the aluminum rhenium oxide Al3ReO8 [#65] was studied in r²SCAN, where its total magnetic moment per atom equals 0.00 Bohr magnetons per atom.

the tantalum niobium nitride TaNbN2 [#186] was studied in r²SCAN, where its calculated energy band gap equals 0.00 eV.

the molybdenum rhenium boride MoRe3B4 [#187] was studied in r²SCAN, where its volume per atom equals 10.6 Å3/atom.

IrTeSe [#62] (temperature: 300) was studied in Boltzmann equation in PET-MAD, on a structure that the potential relaxed and DFT didn't, where its wave-like tunneling fraction of κL at 300 K from the Boltzmann transport equation with a machine learning potential equals 0.77 %, its four-phonon scattering fraction for heat-carrying phonons at 300 K (BTE, MLIP) equals 2.0 %, its thermal-conductivity-weighted median phonon mean free path at 300 K from the BTE with a machine-learning interatomic potential equals 100.7 nm, its κL along a at 300 K (MLIP, BTE) equals 8.33 W m⁻¹ K⁻¹, its κ_lat along the b axis at 300 K from the phonon Boltzmann equation with a machine-learned potential equals 25.51 W m⁻¹ K⁻¹ and its c-axis phonon thermal conductivity κph at T = 300 K (Boltzmann transport equation, MLFF) equals 10.14 W m⁻¹ K⁻¹.

VO2F [#62] was studied in HSE06, where its calculated energy band gap equals 4.09 eV.

Within r²SCAN, pyrite-type GeO2 (111) is found to have a surface formation energy of 1.02 J/m2.

MoHfTe2Se2 [#164] was studied in rev-vdW-DF2, where its total magnetic moment per atom equals 0.00 Bohr magnetons per atom.

Ta4O7F5 [C2/m] was studied in r²SCAN, where its bulk modulus B0 equals 171 GPa.

Within time-dependent r²SCAN, NiAs-type VP is found to have a TDDFT principal electron energy-loss peak position of 21.9 eV.

Within r²SCAN, PtRh3Y3LaSbTe3 (124) [#38] (remark: may be polar) is found to have a surface formation energy of 0.97 J/m2.

Zn3H2Br4 [#43] was studied in HSE06, where its calculated Eg (direct) equals 4.98 eV, its calculated band-gap energy (incl. SOC) equals 4.85 eV, its ρ equals 3.56 g/cm^3 and its decomposition energy (negative if stable) equals 45 meV atom⁻¹.

Within HSE06, delafossite InAgO2 is found to have a total magnetic moment per atom of 0.00 Bohr magnetons per atom.